Computed values

When sodium-site calcium (3-fold site) in anticotunnite disodium sulfide (site fraction 1/16) is calculated with DFT-PBEsol, the substitution energy is 0.0 eV.
We ran PET-OMat-S (machine-learned potential) on chlorine-site sulfur in rubidium chloride (RbCl) (R-3m) (1-in-16 doping, with +1% equibiaxial strain parallel to (111)) and found that its substitution energy is 3.3 eV.